Crystal & Space group & Case & Theory & Remark & Result \\
\hline
RbNa2Li3P2 & R-3m & - & GGA-PBEsol & - & harmonic average of the effective mass of holes over crystal directions 0.784 m₀; VRH shear modulus G 13.39 GPa; isotropic Young's modulus in the Voigt–Reuss–Hill (VRH) scheme 33.47 GPa; elastic modulus C11 32.76 GPa; elastic modulus C12 14.42 GPa \\
Ga2Al4P3Sb3 & P-4m2 & (001) plane strained biaxially by -3.6%, remaining dimensions unchanged & TASK & - & harmonic average of the effective mass of holes over crystal directions 0.244 m₀ \\
orthorhombic BeSiN2 & Pna21 & (010) plane strained biaxially by -1.5% & DFT-LDA & - & harmonic average of the effective mass of holes over crystal directions 0.772 m₀ \\
Mg3Hg2Se2Te3 & Imm2 & - & optPBE-vdW & - & harmonic average of the effective mass of holes over crystal directions 0.267 m₀ \\
K2TlPO4 & Imm2 & -1.5% biaxial strain in the (001) plane & HSE & doubtful & harmonic average of the effective mass of holes over crystal directions 1.121 m₀ \\
C6H4ClN3 & P-1 & at 1 GPa & r²SCAN+D3(BJ) & doubtful & harmonic average of the effective mass of holes over crystal directions 4.138 m₀ \\
CO2-III & - & at a pressure of 4 GPa & mBJ & - & harmonic average of the effective mass of holes over crystal directions 3.284 m₀ \\
La2Zr2Se7 & Fd-3m & - & GGA-PBEsol & - & harmonic average of the effective mass of holes over crystal directions 0.218 m₀ \\
Ba3SnS4 & Pmm2 & - & GGA-PBEsol & - & harmonic average of the effective mass of holes over crystal directions 0.459 m₀; VRH shear modulus G 19.40 GPa; isotropic Young's modulus in the Voigt–Reuss–Hill (VRH) scheme 50.46 GPa; Hill-averaged Poisson ratio 0.300; polycrystalline P-wave velocity 3.867 km/s \\
Ge2H12B2N2 & P21/c & at a pressure of 3 GPa & MS-PBEl & - & harmonic average of the effective mass of holes over crystal directions 1.352 m₀ \\
HfWO5 & Pm & - & GGA-PBEsol & doubtful & harmonic average of the effective mass of holes over crystal directions 2.401 m₀ \\
ordered K0.6Na0.4Br & I4/mmm & - & r²SCAN & - & harmonic average of the effective mass of holes over crystal directions 1.508 m₀ \\